| Compound | Symmetry | Functional | Formation energy from the elements [eV per atom] |
|---|---|---|---|
| rhombohedral TiNb<sub>3</sub>C<sub>2</sub>N<sub>2</sub> | No. 160 | DFT (PBEsol) | -1.09 |
| rhombohedral SnSi<sub>5</sub>C<sub>6</sub> | No. 146 | DFT (PBEsol) | -0.05 |
| Cd2BiBr | P-6m2 | PET-OMat-S (machine-learned potential) | -0.19 |
| monoclinic Ir<sub>4</sub>SiGe<sub>3</sub> | No. 8 | MACE-MPA-0 (machine-learned potential) | -0.29 |